DFT results

MnCaCl6 [C2]
functional: LDA
hole effective mass (harmonic mean over directions): 2.586 m₀
largest atomic spin magnetic moment: 3.083 μ_B

Ra4TeSH4 [Cmmm]
functional: PBEsol
hole effective mass (harmonic mean over directions): 1.370 m₀
Voigt–Reuss–Hill shear modulus: 14.15 GPa
aggregate Young's modulus Y (VRH): 37.25 GPa
maximum phonon frequency at Γ (simulation cell): 850.5 cm⁻¹
E_mix (ref. Ra2TeH2 and Ra2SH2, both I4/mmm): 25.11 meV/atom
VRH Poisson's ratio: 0.316

Al2MgSe4 [R-3m], two-dimensional crystal, 2 ML
functional: HLE17
hole effective mass (harmonic mean over directions): 0.757 m₀

HfSHBr [R3m], two-dimensional crystal, 1-layer slab
functional: GLLB-SC
hole effective mass (harmonic mean over directions): 0.610 m₀